Computed values

FeCl2, sheet by DFT-PBEsol -> density of states within about 0.2 eV of the Fermi energy 0.705 states/eV per atom, spin polarization near the Fermi level -100 %, highest spin magnetic moment among all atomic sites 3.452 μB
AgCu2Sn (Pm) by TPSS -> density of states within about 0.2 eV of the Fermi energy 0.250 states/eV per atom